crystal & space group & theory & ΔH$_f$ [eV/atom] \\
\hline
PbCdKCs & No. 40 & vdW-DF3-opt2 & -0.20 \\
Pt$_6$Ni$_2$Sr$_4$Si$_3$Ge$_5$ & No. 42 & MACE-MPA-0 (machine-learned potential) & -0.77 \\